Computed values

tetragonal CrO2(101)/hexagonal Zn(0001) stack / r2SCAN+rVV10 / separation work: 1.65 J/m2 / shortest nearest-neighbour distance across the interface: 1.95 angstrom / Φ(CrO2) − Φ(Zn): 1.56 eV
cubic Co2MnSi(110)/orthorhombic LaGaO3(100) stack / r2SCAN+rVV10 with HSE06 band edges (remark: this method failed a lab check: a barrier's change between two metals on one substrate) / n-type SBH: 1.75 eV / p-type SBH: 3.75 eV
P4/nmm BiOCl(001) on P42/ncm AuBr(001) / r2SCAN+rVV10 / separation work: 0.181 J/m2 / shortest nearest-neighbour distance across the interface: 3.38 angstrom / interface dipole: 0.00242 eV
Fm-3m Cu(100) on Pm-3m KTaO3(100) / r2SCAN+rVV10 with HSE06 band edges (remark: this method failed a lab check: a barrier's change between two metals on one substrate) / n-type SBH: 0.00238 eV / p-type SBH: 3.43 eV
Fm-3m Pt(100) on I4/mmm Ba3In2O6(001) / r2SCAN+rVV10 with HSE06 band edges (remark: this method failed a lab check: a barrier's change between two metals on one substrate) / n-type SBH: 0.130 eV / p-type SBH: 1.99 eV
ZnCdSe (Zn fraction 0.125)/Zn0.3125Cd0.1875Mg0.5Se0.75Te0.25 heterojunction, strained to Zn0.25Cd0.75Se (001) / HSE06 with spin–orbit coupling / CBO (Zn0.3125Cd0.1875Mg0.5Se0.75Te0.25 relative to Zn0.125Cd0.875Se): 0.828 eV / VBO (Zn0.125Cd0.875Se relative to Zn0.3125Cd0.1875Mg0.5Se0.75Te0.25): 0.00347 eV / calculated Eg(Zn0.125Cd0.875Se): 1.44 eV / calculated Eg(Zn0.3125Cd0.1875Mg0.5Se0.75Te0.25): 2.27 eV
monoclinic ZnWO4(010)/monoclinic Ag2SiS3(001) stack / r2SCAN+rVV10 / separation work: 0.461 J/m2 / shortest nearest-neighbour distance across the interface: 2.48 angstrom / interface dipole: 0.0340 eV
Fm-3m ZrN(100) on I4/m Nb5Se4(110) / r2SCAN+rVV10 / separation work: 1.55 J/m2 / shortest nearest-neighbour distance across the interface: 2.34 angstrom / Φ(ZrN) − Φ(Nb5Se4): -1.59 eV
hexagonal WB2(0001)/cubic ZnS(110) stack / r2SCAN+rVV10 / shortest nearest-neighbour distance across the interface: 2.43 angstrom / interface dipole: 0.727 eV
interface between Cd and CdSe(0001) / r2SCAN with HSE06 band edges (remark: this method failed a lab check: a barrier's change between two contacts on one III–V crystal; this method failed a lab check: a barrier's change between two nitrides or other such compounds on Si or Ge) / n-type SBH: -0.0890 eV / p-type SBH: 1.50 eV
hexagonal Mg(10-10)/monoclinic Ta2Se3(10-1) stack / r2SCAN+rVV10 / separation work: 0.732 J/m2 / shortest nearest-neighbour distance across the interface: 2.56 angstrom / Φ(Mg) − Φ(Ta2Se3): -0.966 eV
Ti4Cu2O (No. 227) / r2SCAN+rVV10 / interfacial adhesion work W_adh with Mg(0001) at the r²SCAN+rVV10 level: 2.75 J/m2
cubic Rh(110)/hexagonal BN(0001) stack / r2SCAN+rVV10 with HSE06 band edges (remark: this method failed a lab check: a barrier's change between two metals on one substrate) / n-type SBH: 2.51 eV / p-type SBH: 3.01 eV
tetragonal PbClF(001)/InSe(0001) [P63/mmc] stack / r2SCAN+rVV10 / separation work: 0.195 J/m2 / shortest nearest-neighbour distance across the interface: 3.47 angstrom / interface dipole: 0.0250 eV
hexagonal AlN(10-10)/hexagonal BN(0001) stack / r2SCAN+rVV10 / separation work: 0.371 J/m2 / shortest nearest-neighbour distance across the interface: 1.70 angstrom / interface dipole: 0.264 eV
Fm-3m KF(100) on P4/nmm AcOCl(001) / r2SCAN+rVV10 / separation work: 0.225 J/m2 / shortest nearest-neighbour distance across the interface: 2.41 angstrom / interface dipole: -1.85 eV